Simulation summary

| Crystal | System | Method | Remark | Isotropic ¹⁴N hyperfine coupling a [MHz] | Axial ¹⁴N hyperfine coupling b (A∥ = a + 2b) [MHz] | Quadrupole coupling eQVzz/h of ¹⁴N [MHz] | Net spin on the atom (in its Voronoi cell) [electrons] |
|---|---|---|---|---|---|---|---|
| beta-silicon nitride | As(Si), charge -2, spin 1/2, about C1 symmetry, nucleus: N with 2 Si at 1.64 Å, 2.46 Å from the atom with the most spin | PBEsol on HSE06 geometries | this charge is never the stable one | 38.6 | 5.52 | -1.42 | 0.130 |